Task: estimate the DD-r2SCAN result for C on La's site in hexagonal La2O3 in P-3m1 (net spin 2 μB at charge +3 and 1 μB at charge +2) (remark: the same atoms are lower as another defect; the host itself traps this carrier about as well).
Answer: transition level above valence band (+3/+2) 1.01 eV and transition level below conduction band (+3/+2) 5.02 eV

Q: What does r2SCAN with HSE06 band edges give for cobalt incorporated on the indium sublattice in ordered In0.25Al0.75As in P-43m (alloy with an ordered atomic arrangement) (remark: not converged with the cell's size; less sure for a partly filled d or f shell; this method missed its lab check)?
A: The transition level above valence band (0/-1) is 0.39 eV and the transition level below conduction band (0/-1) is 1.76 eV.

Task: estimate the hybrid DFT (HSE06) result for La on Ge's site in rutile GeO2 in P42/mnm (remark: less sure for a partly filled d or f shell; the host's gap may be too narrow; not checked against measurements).
Answer: transition level above valence band (0/-1) 0.76 eV and transition level below conduction band (0/-1) 3.01 eV

Q: What does r2SCAN with HSE06 band edges give for a fluorine interstitial in B-niobium pentoxide (remark: a lower state may be missing; a charge may not be stable; the host's gap is unsure; the carriers probably lie mostly on the host's atoms; the guest may have taken a host atom's site)?
A: The transition level above valence band (+4/+3) is 1.16 eV, the transition level below conduction band (+4/+3) is 2.90 eV, the transition level above valence band (+3/+2) is 1.16 eV and the transition level below conduction band (+3/+2) is 2.90 eV.

Q: What does r2SCAN with HSE06 band edges give for carbon incorporated on the oxygen sublattice in ceria (CeO2) in Fm-3m (remark: a charge may not be stable; r2SCAN misplaces the host's 4f levels; the host's gap may be too narrow)?
A: The transition level above valence band (+4/+1) is 2.55 eV and the transition level below conduction band (+4/+1) is 1.08 eV.

Q: What does DD-RSH-CAM give for gallium incorporated on the carbon sublattice in silicon carbodiimide nitride (Si2CN4) in Aea2 (remark: this method missed its lab check)?
A: The transition level above valence band (0/-1) is 2.73 eV and the transition level below conduction band (0/-1) is 4.73 eV.

Q: What does DD-r2SCAN give for rhodium incorporated on the hafnium sublattice in ordered Hf0.5Zr0.5O2 in Pc (total magnetic moment 2 μB for q = +1 and 1 μB for q = 0)?
A: The transition level above valence band (+1/0) is 1.42 eV and the transition level below conduction band (+1/0) is 4.91 eV.

Q: What does r2SCAN with HSE06 band edges give for a silicon interstitial in rhombohedral barium titanate in R3m (remark: a lower state may be missing; the host's gap is unsure)?
A: The transition level above valence band (+4/+2) is 2.82 eV and the transition level below conduction band (+4/+2) is 1.14 eV.

Task: estimate the G0W0@r2SCAN + r2SCAN+rVV10 relaxation energies result for tin incorporated on the magnesium sublattice in ordered Mg0.75Cd0.25Te in P-43m (alloy with an ordered atomic arrangement) (remark: spin-orbit coupling matters here, and is left out; the host's gap may be too narrow; not converged with the cell's size; not checked against measurements).
Answer: transition level above valence band (+2/+1) 1.14 eV and transition level above valence band (+1/0) 1.53 eV

Task: estimate the PBEsol on r2SCAN geometries result for an extra Au atom in hydrogenated amorphous silicon nitride (SiN:H) with 20% H (mean over cells' lowest sites) (remark: not checked against measurements; the glass is a bond-switching model; the guest binds to a flaw of the glass in some cells; this method may prefer other sites; inside a band).
Answer: transition level above valence band (+3/+1) -0.18 eV

Q: What does DD-RSH-CAM give for an iron interstitial in zinc telluride (ZnTe) in F-43m (remark: a lower state may be missing; spin-orbit coupling matters here, and is left out; less sure for a partly filled d or f shell; this method missed its lab check)?
A: The transition level above valence band (+2/+1) is 1.29 eV and the transition level below conduction band (+2/+1) is 1.52 eV.

Task: estimate the dielectric-dependent range-separated hybrid r2SCAN result for NH3 on S's site in free-standing monolayer 2H-WS2 (remark: such values missed their lab check).
Answer: transition level above valence band (+2/+1) -0.15 eV, transition level below conduction band (+2/+1) 3.08 eV and transition level relative to the vacuum level (+2/+1) -6.58 eV

Task: estimate the G0W0@r2SCAN + r2SCAN relaxation energies result for silver incorporated on the yttrium sublattice in rhombohedral yttrium oxyfluoride in R-3m (remark: less sure for a partly filled d or f shell; the host's gap may be too narrow; not converged with the cell's size; not checked against measurements).
Answer: transition level above valence band (0/-1) 1.85 eV and transition level above valence band (-1/-2) 2.93 eV

Q: What does G0W0@r2SCAN + r2SCAN relaxation energies give for palladium incorporated on the aluminum sublattice in ordered Sc0.125Al0.875N in Cm (ordered-alloy cell, site 2a, N coordination number 4, mean interatomic distance to these N atoms 1.91 Å) (remark: less sure for a partly filled d or f shell; an unsure finite-size correction; the host's gap may be too narrow; not converged with the cell's size; not checked against measurements)?
A: The transition level above valence band (-2/-3) is 4.54 eV.

Task: estimate the hybrid DFT (HSE06) result for N on O's site next to N on O's site in monoclinic HfO2 in P21/c (on the O site with 3 Hf neighbours at a mean 2.08 Å and the O site with 3 Hf neighbours at a mean 2.08 Å, net spin 1 μB at charge +1 and 0 μB at charge 0) (remark: it has rearranged away from the named sites; one charge is never the lowest (negative U)).
Answer: transition level above valence band (+1/0) 2.97 eV and transition level below conduction band (+1/0) 2.75 eV

Q: What does hybrid DFT (HSE06) give for fluorine incorporated on the oxygen sublattice neighboring a fluorine interstitial in IGZO (InGaZnO4) in P2/m (cation-ordered model, O sublattice site surrounded by 2 Ga + 2 Zn at 1.99 Å on average, spin moment 2 μB at charge +2 and 1 μB at charge +1, higher-energy local minimum at charge +1)?
A: The transition level above valence band (+2/+1) is 0.14 eV and the transition level below conduction band (+2/+1) is 2.88 eV.

Task: estimate the hybrid DFT (HSE06) result for magnesium incorporated on the gallium sublattice neighboring magnesium incorporated on the gallium sublattice in wurtzite gallium nitride in P63mc (energetically preferred configuration in each charge state) (remark: the pair may not be bound; not checked against measurements).
Answer: transition level above valence band (-1/-2) 0.91 eV, pressure coefficient of the transition level's height above the valence band (-1/-2) -1 meV/GPa and pressure coefficient of the transition level's depth below the conduction band (-1/-2) 39 meV/GPa

Task: estimate the DD-r2SCAN result for a vacancy of Ga next to interstitial H in zinc-blende GaAs in F-43m (net spin 2 μB at charge 0 and 1 μB at charge -1) (remark: the spin is unsure).
Answer: transition level above valence band (0/-1) 0.18 eV and transition level below conduction band (0/-1) 1.17 eV

Q: What does DFT (r2SCAN) give for technetium incorporated on the aluminum sublattice in w-aluminum nitride (spin state with total moment 0 μB for defect charge 0 and 1 μB for defect charge -1, metastable form of the defect at charge -1) (remark: this method missed its lab check)?
A: The transition level above valence band (0/-1) is 3.77 eV and the transition level below conduction band (0/-1) is 1.14 eV.

Task: estimate the DD-r2SCAN result for fluorine incorporated on the oxygen sublattice neighboring silicon incorporated on the yttrium sublattice in C-type yttrium oxide (energetically preferred configuration in each charge state) (remark: its two charges lie on unlike sites or axes; not checked against measurements).
Answer: transition level above valence band (+2/0) 5.12 eV, pressure coefficient of the transition level's height above the valence band (+2/0) 29 meV/GPa and pressure coefficient of the transition level's depth below the conduction band (+2/0) 0 meV/GPa

Task: estimate the hybrid DFT (HSE06) result for interstitial Ti in zinc-blende CdTe in F-43m (remark: a lower state may be missing; spin-orbit coupling matters here, and is left out; less sure for a partly filled d or f shell; a charge may not be stable; this method missed its lab check).
Answer: transition level above valence band (+3/+2) 0.24 eV and transition level below conduction band (+3/+2) 1.34 eV

Q: What does hybrid DFT (HSE06) give for P_S in free-standing monolayer 2H-MoS2 under 2% biaxial tensile strain (remark: such values missed their lab check)?
A: The transition level above valence band (0/-1) is 0.69 eV, the transition level below conduction band (0/-1) is 1.06 eV and the transition level relative to the vacuum level (0/-1) is -5.59 eV.

Q: What does DD-r2SCAN give for silver incorporated on the zinc sublattice neighboring silicon incorporated on the zinc sublattice in wurtzite zinc oxide (energetically preferred configuration in each charge state) (remark: not checked against measurements)?
A: The transition level above valence band (+2/+1) is 0.79 eV, the pressure coefficient of the transition level's height above the valence band (+2/+1) is -6 meV/GPa and the pressure coefficient of the transition level's depth below the conduction band (+2/+1) is 21 meV/GPa.

Q: What does DD-RSH-CAM give for a palladium interstitial in normal spinel magnesium aluminate (remark: a lower state may be missing; the guest may have taken a host atom's site; less sure for a partly filled d or f shell; the host's gap may be too wide; this method missed its lab check)?
A: The transition level above valence band (+4/+3) is 2.27 eV and the transition level below conduction band (+4/+3) is 6.96 eV.